First-principles data

| Compound | Symmetry | Method | Result |
|---|---|---|---|
| SrAuZn2Ge | I4mm, tetragonal | DFT (r2SCAN) | mean interband ε2 from 800 to 2500 nm 11 |
| Cr2SeSCl2 | Pmm2, orthorhombic | r2SCAN+rVV10 | other spins edge below the valence band top 0.01 eV; other spins edge above the conduction band bottom 1.19 eV |
| K2HgZn3F12 | C2/m | hybrid DFT (HSE06) | calculated band gap 0.0 eV |
| LuPt2Si2 | I4/mmm, tetragonal | DFT (r2SCAN) | electrons per atom (filled shells, Si 3p) 3.0; band centre from the Fermi level (filled shells, Si 3p) -4.68 eV |